formula & symmetry & functional & remark & result \\
\hline
WTe2 & No. 187 & r2SCAN and r2SCAN+rVV10 & signs depend on the cell's orientation & ions' part of the Pockels coefficient (r22) -0.03 pm/V \\
ordered Mg0.5Cd0.5Te & No. 38 & r2SCAN and r2SCAN+rVV10 & signs depend on the cell's orientation & ions' part of the Pockels coefficient (r42) 1.20 pm/V; ions' part of the Pockels coefficient (r51) -0.79 pm/V; ions' part of the Pockels coefficient (r23) 0.49 pm/V; ions' part of the Pockels coefficient (r13) -0.21 pm/V; ions' part of the Pockels coefficient (r33) 0.24 pm/V \\
ZnIn2Te3S & No. 1 & r2SCAN and r2SCAN+rVV10 & signs depend on the cell's orientation & ions' part of the Pockels coefficient (r63) -1.07 pm/V; ions' part of the Pockels coefficient (r52) -0.53 pm/V; ions' part of the Pockels coefficient (r41) -0.34 pm/V; ions' part of the Pockels coefficient (r53) 0.73 pm/V; ions' part of the Pockels coefficient (r13) 0.66 pm/V; ions' part of the Pockels coefficient (r31) 0.03 pm/V \\
PbZr3O8 & I-42m & r2SCAN meta-GGA & signs depend on the cell's orientation & ions' part of the Pockels coefficient (r41) 3.37 pm/V; ions' part of the Pockels coefficient (r63) 1.77 pm/V \\
Ca4Al6CrO16 & No. 82 & r2SCAN meta-GGA & signs depend on the cell's orientation & ions' part of the Pockels coefficient (r41) 0.94 pm/V; ions' part of the Pockels coefficient (r63) 0.56 pm/V; ions' part of the Pockels coefficient (r51) 0.11 pm/V; ions' part of the Pockels coefficient (r13) 0.16 pm/V \\
La2MgO2Se2 & No. 115 & r2SCAN meta-GGA & signs depend on the cell's orientation & ions' part of the Pockels coefficient (r51) 0.13 pm/V; ions' part of the Pockels coefficient (r13) 0.29 pm/V \\
BIBO (BiB3O6) & - & r2SCAN meta-GGA & signs depend on the cell's orientation & ions' part of the Pockels coefficient (r61) -3.80 pm/V; ions' part of the Pockels coefficient (r12) -2.73 pm/V; ions' part of the Pockels coefficient (r41) 1.22 pm/V; ions' part of the Pockels coefficient (r22) -3.02 pm/V; ions' part of the Pockels coefficient (r63) 1.08 pm/V; ions' part of the Pockels coefficient (r32) -1.65 pm/V \\
stillwellite-type BaBPO5 & - & r2SCAN meta-GGA & signs depend on the cell's orientation & ions' part of the Pockels coefficient (r11) 0.32 pm/V; ions' part of the Pockels coefficient (r41) -0.28 pm/V \\